Simulation summary

orthorhombic KTlS3 (space group Cmc21, no. 36); PET-OMat-S (machine-learned potential); volume 28.2 A^3/atom
orthorhombic Ba2CaO3 (space group Immm, no. 71), with the lattice vectors of Ba2SrO3; HSE06; calculated direct gap E_g,dir 3.604 eV
rhombohedral ordered In0.6Al0.4Sb0.4As0.6 (space group R3m, no. 160), uniaxially strained by -1% along [1-100]; r2SCAN; average strain perpendicular to the loading direction 0.275 %
tetragonal ordered In0.625Ga0.375Sb (space group I-4m2, no. 119); PBEsol; Hill-averaged shear modulus G_H 22.05 GPa; E_VRH 56.88 GPa; highest Γ-point phonon frequency of the simulation cell 198.6 cm^-1; ΔH_mix relative to InSb (F-43m) and GaSb (F-43m) 14.66 meV/atom; ν_VRH 0.290; Vickers hardness (empirical model) 3.329 GPa
monoclinic Ba4SbAs3O14 (space group C2/m, no. 12); PBEsol (remark: doubtful); mean electronic dielectric constant ε_∞ 4.989; direction-averaged n(0) 2.234
orthorhombic Rb4BiAsSb4 (space group Fmm2, no. 42); PET-MAD-S 1.6 (machine-learned potential) (remark: doubtful: it relaxed to a cell whose proportions differ from the given one's by over 8%; without LO-TO splitting); maximum zone-center phonon frequency (no LO-TO splitting) 219 cm^-1
rhombohedral Ga5NAs4 (space group R3m, no. 160); PET-OMAD-S (machine-learned potential); elastic stiffness c44 33.73 GPa; ν_VRH 0.304; Vickers hardness (empirical model) 5.056 GPa; polycrystalline longitudinal sound velocity 4.684 km/s; speed of sound (shear waves, polycrystal) 2.486 km/s; Debye temperature from elastic wave velocities 303.2 K
cubic TiIrBi (space group F-43m, no. 216); PET-OMAD-S (machine-learned potential); volume 20.2 A^3/atom